DFT results

Crystal & Space group & System & Theory & Result & measured \\
\hline
pyrite-type SnO2 & Pa-3 & - & HSE & unit cell dimension a 5.087 Å; volumetric mass density 7.606 g/cm³; mean distance to the closest neighbouring atom 2.077 Å; minimum first-shell distance around Sn 2.077 Å; longest Sn–neighbour distance in the first coordination sphere 2.077 Å & SnO2 (P42/mnm): density 6.99 g/cm³ \\
In3Al2As5 & R3m & +1.5% uniaxial strain along [0001] & r²SCAN & unit cell dimension a 4.181 Å; unit cell dimension c 52.29 Å; volumetric mass density 4.865 g/cm³; mean distance to the closest neighbouring atom 2.548 Å; minimum first-shell distance around Al 2.466 Å; longest Al–neighbour distance in the first coordination sphere 2.535 Å & - \\
Cs$_{3}$F$_{2}$Br & P$\bar{3}$m1 & - & r²SCAN & unit cell dimension a 4.492 Å; unit cell dimension c 11.30 Å; volumetric mass density 4.344 g/cm³; mean distance to the closest neighbouring atom 3.137 Å; minimum first-shell distance around Cs 3.056 Å; longest Cs–neighbour distance in the first coordination sphere 3.057 Å & - \\
tin ditelluride (SnTe$_{2}$) & P$\bar{3}$m1 & - & rVV10 & unit cell dimension a 4.459 Å; unit cell dimension c 5.721 Å; volumetric mass density 6.303 g/cm³; mean distance to the closest neighbouring atom 3.118 Å; mean interatomic distance between tellurium and its 3 nearest neighbouring atoms 3.118 Å & - \\